Simulation summary

According to HSE06, LuZn2In (space group Fm-3m) has a Poisson's ratio (Voigt–Reuss–Hill average) of 0.365, a polycrystalline P-wave velocity of 3.137 km s⁻¹, a polycrystalline shear wave velocity of 1.445 km s⁻¹ and a Debye temperature (elastic) of 179.0 K.
According to PBEsol, Cu2IrAg (space group Pmmm) has a Poisson's ratio (Voigt–Reuss–Hill average) of 0.357, a polycrystalline P-wave velocity of 4.407 km s⁻¹, a polycrystalline shear wave velocity of 2.078 km s⁻¹ and a Debye temperature (elastic) of 292.6 K.